Relaxed structures from a DFT study of N on O's site next to Si on La's site in La2O3 (P-3m1); at a 6-fold site of O

They can include metastable forms, forms that only their symmetry keeps from distorting, and reference structures, such as a clean host or a free molecule. Many lattices were held, and may come from another functional. Learned potentials proposed many of the starting structures, and made any amorphous part.

A supercell with the defect (27 La, 1 N, 41 O and 1 Si atoms, charge -2), relaxed in r2SCAN:
70
Lattice="9.8381 -3.408 0 1.9676 -10.224 -6.127 -1.9676 10.224 -6.127" pbc="T T T"
La 7.903 -4.535 -10.762
La 5.958 -1.159 -10.753
La 1.982 -1.072 -10.759
O 9.881 -5.681 -10.059
O 7.993 -2.278 -10.064
O 3.919 -2.235 -10.08
O 5.892 1.155 -10.087
O 2.02 1.144 -9.974
O 6.062 -7.866 -8.425
O 3.896 -4.519 -8.372
O 9.877 -7.987 -8.292
O 7.815 -4.586 -8.301
O 5.968 -1.178 -8.33
O 7.856 2.264 -8.297
O 1.953 -1.113 -8.227
O 0.061 2.265 -8.218
O 3.951 2.273 -8.24
La 7.84 -9.1 -7.676
La 5.816 -5.729 -7.685
La 7.928 -2.305 -7.663
La 3.949 -2.248 -7.66
La 5.902 1.098 -7.651
La 3.841 4.564 -7.68
La 2.032 -5.769 -7.617
La 9.819 -5.699 -7.644
La 0.024 4.57 -7.644
La 2.023 1.152 -7.54
O 4.153 -0.127 -6.267
O 1.946 3.699 -6.26
O 9.977 -10.285 -6.185
O 9.644 -3.55 -6.161
O 6.304 -10.407 -6.077
O 7.849 -6.852 -6.099
O 3.832 -6.363 -6.079
O 1.941 -3.407 -6.098
O 5.835 -3.37 -6.053
O 7.929 -0.016 -6.116
O 5.953 3.43 -6.089
O -0.009 6.903 -6.143
O 3.947 6.892 -6.145
O 2.01 1.184 -4.843
La 5.867 -8.009 -4.727
La 2.067 -7.946 -4.654
La 7.799 -4.592 -4.667
La 1.875 -1.094 -4.658
La 5.891 -1.15 -4.663
La -0.02 2.228 -4.667
La 1.948 5.72 -4.658
La 9.834 -7.96 -4.61
La 3.894 -4.469 -4.618
La 4.016 2.327 -4.613
La 7.909 2.265 -4.599
O 5.829 -5.754 -3.987
O 9.824 -5.691 -3.954
O 7.89 -2.284 -3.979
O 5.962 1.126 -4.022
O 3.892 4.597 -4.027
O 1.94 -5.683 -3.908
O 3.798 -2.097 -3.898
O 0.011 4.435 -3.921
O 7.773 -4.59 -2.275
O 5.892 -1.147 -2.257
O 3.923 -4.387 -2.191
O 1.721 -0.652 -2.115
O 0.303 1.833 -2.116
La 9.733 -5.676 -1.513
La 7.831 -2.341 -1.535
La 3.886 -2.091 -1.507
Si 1.154 0.671 -1.105
N 9.664 -3.508 -0.156

A supercell with the defect (27 La, 1 N, 41 O and 1 Si atoms, charge -2), relaxed in HSE06:
70
Lattice="9.8381 -3.408 0 1.9676 -10.224 -6.127 -1.9676 10.224 -6.127" pbc="T T T"
La 7.905 -4.536 -10.754
La 5.961 -1.164 -10.753
La 1.971 -1.082 -10.745
O 8.004 -2.281 -10.062
O 3.919 -2.222 -10.081
O 5.903 1.147 -10.071
O 9.879 -5.676 -10.044
O 2.031 1.139 -9.983
O 6.084 -7.844 -8.448
O 3.891 -4.51 -8.377
O 9.87 -7.98 -8.29
O 7.807 -4.587 -8.299
O 5.98 -1.187 -8.338
O 7.859 2.266 -8.29
O 1.952 -1.114 -8.221
O 0.074 2.256 -8.21
O 3.959 2.274 -8.23
La 7.834 -9.097 -7.69
La 5.805 -5.724 -7.699
La 7.939 -2.307 -7.674
La 3.96 -2.238 -7.67
La 5.912 1.083 -7.653
La 3.822 4.575 -7.694
La 2.026 -5.766 -7.617
La 9.814 -5.695 -7.642
La 2.035 1.145 -7.551
La 0.029 4.568 -7.65
O 4.185 -0.141 -6.291
O 1.945 3.749 -6.269
O 10.009 -10.301 -6.194
O 9.621 -3.575 -6.157
O 3.944 6.909 -6.156
O 6.352 -10.402 -6.098
O 7.839 -6.86 -6.079
O 3.805 -6.333 -6.093
O 1.924 -3.393 -6.072
O 7.943 -0.026 -6.119
O 5.962 3.437 -6.065
O -0.008 6.903 -6.12
O 5.816 -3.366 -6.041
O 2.013 1.188 -4.894
La 5.896 -8.009 -4.69
La 2.07 -7.948 -4.651
La 7.792 -4.592 -4.661
La 5.887 -1.153 -4.661
La -0.027 2.223 -4.662
La 9.841 -7.954 -4.589
La 3.885 -4.463 -4.622
La 1.861 -1.095 -4.642
La 4.026 2.34 -4.615
La 7.907 2.267 -4.583
La 1.938 5.722 -4.649
O 5.817 -5.757 -3.986
O 7.888 -2.288 -3.985
O 5.961 1.126 -4.032
O 3.887 4.605 -4.031
O 1.938 -5.69 -3.902
O 9.814 -5.692 -3.945
O 3.789 -2.082 -3.895
O 0.006 4.424 -3.912
O 7.761 -4.593 -2.277
O 5.897 -1.144 -2.27
O 3.918 -4.376 -2.206
O 1.699 -0.669 -2.119
O 0.287 1.805 -2.132
La 9.716 -5.674 -1.514
La 7.831 -2.347 -1.544
La 3.902 -2.086 -1.514
Si 1.138 0.656 -1.103
N 9.65 -3.522 -0.155

A supercell with the defect (27 La, 1 N, 41 O and 1 Si atoms, charge -2), relaxed in PBEsol:
70
Lattice="9.8381 -3.408 0 1.9676 -10.224 -6.127 -1.9676 10.224 -6.127" pbc="T T T"
La 7.903 -4.54 -10.754
La 5.961 -1.166 -10.757
La 1.978 -1.087 -10.743
O 8 -2.283 -10.062
O 3.924 -2.225 -10.075
O 5.907 1.141 -10.066
O 9.879 -5.673 -10.043
O 2.031 1.141 -9.992
O 6.092 -7.842 -8.448
O 3.884 -4.511 -8.377
O 9.871 -7.977 -8.294
O 7.807 -4.591 -8.302
O 5.981 -1.19 -8.341
O 7.859 2.268 -8.289
O 1.954 -1.113 -8.232
O 0.075 2.258 -8.223
O 3.965 2.277 -8.247
La 7.84 -9.1 -7.687
La 5.802 -5.721 -7.7
La 7.94 -2.307 -7.674
La 3.963 -2.237 -7.667
La 5.914 1.077 -7.651
La 3.818 4.58 -7.69
La 2.019 -5.777 -7.624
La 9.816 -5.691 -7.642
La 2.039 1.148 -7.555
La 0.028 4.567 -7.645
O 4.186 -0.135 -6.307
O 1.949 3.74 -6.283
O 10.001 -10.297 -6.19
O 9.62 -3.575 -6.162
O 3.935 6.908 -6.16
O 6.34 -10.409 -6.097
O 7.836 -6.864 -6.064
O 3.789 -6.337 -6.098
O 1.912 -3.378 -6.054
O 7.941 -0.039 -6.124
O -0.005 6.893 -6.1
O 5.811 -3.368 -6.044
O 5.962 3.435 -6.048
O 2.014 1.185 -4.899
La 5.91 -8.002 -4.674
La 7.788 -4.593 -4.663
La 5.889 -1.157 -4.661
La -0.032 2.22 -4.669
La 1.931 5.725 -4.65
La 2.066 -7.941 -4.646
La 9.84 -7.95 -4.591
La 3.879 -4.462 -4.624
La 1.858 -1.105 -4.646
La 4.031 2.341 -4.618
La 7.907 2.273 -4.587
O 5.812 -5.749 -3.981
O 7.883 -2.293 -3.983
O 5.962 1.121 -4.026
O 3.881 4.605 -4.025
O 1.936 -5.686 -3.897
O 9.804 -5.689 -3.94
O 3.796 -2.086 -3.899
O 0.003 4.425 -3.92
O 7.761 -4.593 -2.276
O 5.896 -1.146 -2.269
O 3.912 -4.377 -2.207
O 1.71 -0.688 -2.121
O 0.276 1.828 -2.139
La 9.716 -5.673 -1.512
La 7.829 -2.347 -1.542
La 3.903 -2.091 -1.513
Si 1.14 0.659 -1.106
N 9.643 -3.52 -0.154

A supercell with the defect (27 La, 1 N, 41 O and 1 Si atoms, charge -2), relaxed in RPBE:
70
Lattice="9.8381 -3.408 0 1.9676 -10.224 -6.127 -1.9676 10.224 -6.127" pbc="T T T"
La 7.899 -4.537 -10.768
La 5.954 -1.159 -10.759
La 1.979 -1.072 -10.767
O 9.881 -5.68 -10.064
O 7.991 -2.279 -10.072
O 3.917 -2.234 -10.082
O 5.89 1.157 -10.095
O 2.017 1.144 -9.986
O 6.031 -7.888 -8.412
O 3.899 -4.516 -8.366
O 9.873 -7.985 -8.29
O 7.809 -4.59 -8.307
O 5.97 -1.178 -8.335
O 7.856 2.267 -8.294
O 1.953 -1.111 -8.226
O 0.059 2.264 -8.218
O 3.948 2.272 -8.236
La 7.837 -9.1 -7.675
La 5.814 -5.739 -7.687
La 7.927 -2.309 -7.667
La 3.951 -2.244 -7.66
La 5.901 1.1 -7.652
La 3.839 4.563 -7.679
La 2.03 -5.768 -7.616
La 9.816 -5.697 -7.646
La 0.025 4.572 -7.645
La 2.021 1.152 -7.546
O 4.161 -0.129 -6.267
O 1.942 3.707 -6.262
O 9.979 -10.286 -6.189
O 9.635 -3.557 -6.168
O 6.286 -10.402 -6.081
O 7.844 -6.851 -6.107
O 3.836 -6.381 -6.082
O 1.94 -3.405 -6.095
O 7.927 -0.015 -6.11
O 5.955 3.425 -6.085
O -0.006 6.904 -6.147
O 3.947 6.888 -6.137
O 5.839 -3.367 -6.046
O 2.006 1.182 -4.838
La 5.862 -8.01 -4.741
La 2.063 -7.948 -4.661
La 7.797 -4.591 -4.667
La 5.895 -1.153 -4.662
La 1.877 -1.1 -4.659
La -0.023 2.234 -4.668
La 1.949 5.722 -4.658
La 9.834 -7.959 -4.611
La 3.896 -4.472 -4.623
La 4.012 2.32 -4.606
La 7.905 2.266 -4.601
O 5.83 -5.758 -3.991
O 9.826 -5.689 -3.953
O 7.898 -2.284 -3.975
O 5.958 1.126 -4.015
O 3.889 4.587 -4.026
O 1.938 -5.684 -3.913
O 3.801 -2.099 -3.902
O 0.01 4.439 -3.921
O 7.773 -4.591 -2.267
O 3.924 -4.386 -2.197
O 5.899 -1.15 -2.25
O 1.744 -0.656 -2.115
O 0.312 1.857 -2.115
La 9.741 -5.669 -1.509
La 7.844 -2.339 -1.53
La 3.887 -2.092 -1.509
Si 1.174 0.683 -1.091
N 9.666 -3.509 -0.146
